Computed values

Ag<sub>5</sub>Sc (P-62m) by PBEsol => E<sub>form</sub> -0.14 eV atom⁻¹
LaNaSSe<sub>2</sub>Sr (Cmcm) by SOGGA (remark: doubtful: it includes the strain energy of another functional's geometry) => E<sub>form</sub> -1.65 eV atom⁻¹
AlMoTi<sub>2</sub> (P4<sub>2</sub>/mmc) by HSE06 => E<sub>form</sub> -0.17 eV atom⁻¹
Ti3ZnC2 (P63/mmc) by PET-MAD-S 1.6 (machine-learned potential) => E<sub>form</sub> -0.83 eV atom⁻¹